We ran HISS on an O vacancy with added 2 H near the interface of amorphous HfO2 on amorphous InGaZn4O7 (0.9 Å into the amorphous InGaZn4O7 from interface 2) (remark: one site in one model; one charge is only metastable; a nearby site is lower; a lower state of another sort isn't counted; includes a wider rearrangement of the stack; the same calculation in HSE06 missed its lab check) and found that its defect level (+2/+1) above E_V of a-InGaZn4O7 is 5.29 eV.
We ran r2SCAN on an O vacancy near the interface of amorphous Al2O3 on amorphous InGaZn4O7 (1.0 Å into the amorphous InGaZn4O7 from interface 1, at a site bonded to 1 Al + 2 Ga + 1 Zn) (remark: one site in one model; a metastable level in HSE06; the glass itself may hold the carrier; not converged with the cell's size; the same calculation in HSE06 missed its lab check) and found that its defect level (+1/0) above E_V of a-InGaZn4O7 is 1.12 eV.